Computed values

| formula | space group | system | theory | remark | VBM depth below vacuum [eV] | measured |
|---|---|---|---|---|---|---|
| CaF$_{2}$(001) | Pnma | 10.4 Å film | LDA | - | 8.09 | CaF2 (Fm-3m): ionisation energy = 11.96 eV (printed as work function, Fermi energy plus half the gap) |
| HgTe | - | (110) film, about 7 Å thick | r2SCAN | - | 5.15 | - |
| WRuO4 | P-421m | (100) surface, 4.8 Å film | r2SCAN | - | 5.24 | - |
| CdZn4S4Te | R3m | (010) surface, 6.0 Å film | PBE | - | 5.65 | - |
| In$_{2}$AlP$_{3}$(010) | Imm2 | 6.1 Å film | PBEsol | - | 5.26 | - |
| WMoS$_{3}$Se | Cm | sheet, 2 layers | r2SCAN+D3(BJ) | doubtful | 5.81 | - |
| tetragonal BaO$_{2}$(110) | - | 8.0 Å film | PBEsol | - | 3.22 | - |
| RbLaF$_{4}$(11$\bar{2}$0) | R$\bar{3}$m | 6.2 Å film | PBEsol+D3(BJ) | - | 6.67 | - |